formula & symmetry & system & functional & remark & result & lab value \\
\hline
SrCaBr4 & R-3m & - & PET-MAD-S 1.6 (machine-learned potential) & - & average volume per atom 31.9 A^3/atom & - \\
Mn1 O8 Ti3 & P6$_{3}$mc & - & PBE+U & - & maximum atom-resolved spin moment 3.137 μB & - \\
Lu2TaNbO8 & P2 & - & r2SCAN meta-GGA & - & m$_{e}$* 4.36 m_e & - \\
Al2 Mg3 N4 & C2/c & Na replacing Mg ($\mathrm{Na_{Mg}}$) (12-fold site), 8.33% Na-doped & mBJ & - & maximum atom-resolved spin moment 0.124 μB & - \\
N4 Sc3 Ti1 & Pm-3m & - & SevenNet-0 (machine-learned potential) & - & Voigt–Reuss–Hill shear modulus 100.4 GPa; VRH Young's modulus 259.2 GPa; Γ-point frequency of the computational cell's topmost phonon branch 439.2 cm^-1; E$_{mix}$ (ref. ScN and TiN, both Fm-3m) 13.50 meV per atom; Poisson's ratio (Voigt–Reuss–Hill average) 0.291; speed of sound (longitudinal, polycrystalline) 8.699 km/s & - \\
Al6 O1 & R-3m & - & MACE-MPA-0 (machine-learned potential) & - & average volume per atom 21.7 A^3/atom & - \\
Ge1 Se2 Sn1 & Pmc2$_{1}$ & isolated sheet, number of layers: 2 & rVV10 & - & computed minimum direct band gap 0.932 eV & - \\
PdNiGeSi & Pmm2 & - & MACE-MPA-0 (machine-learned potential) & - & Voigt–Reuss–Hill shear modulus 41.89 GPa; VRH Young's modulus 113.3 GPa; elastic modulus C$_{11}$ 144.7 GPa; elastic modulus C$_{12}$ 121.0 GPa; elastic modulus C$_{13}$ 93.88 GPa; elastic modulus C$_{33}$ 270.8 GPa & - \\
Na2BiSbSe4 & Imma & - & revPBE+D3(BJ) & doubtful: it includes the strain energy of another functional's geometry & formation enthalpy -0.71 eV per atom & - \\
H2 Ti1 & - & thin film exposing the (101) face, approx. thickness 8 Å, F instead of the outermost H & revPBE & - & WF 3.72 eV & - \\
corundum-type In$_{2}$O$_{3}$ & - & (10-11) facet, 9.2 Å slab & DFT (PBEsol) & - & ionization potential 6.68 eV & In2O3 (Ia-3): ionisation energy 8.15 eV \\
K1 Sb1 Se2 & P2/c & Te replacing Se ($\mathrm{Te_{Se}}$) (site 2 of 2), substitution level 1/16 & DFT (PBE) & - & a-axis lattice constant 6.677 Å; b 6.692 Å; unit cell dimension c 13.57 Å; average distance from the dopant site to its nearest neighbor 2.823 Å; per-atom volume change ΔV/V$_{0}$ 1.324 % & - \\